Simulation summary

At the DFT-r2SCAN level, Co5InGa4 in P4/mmm shows an average volume per atom of 12.3 Å³/atom.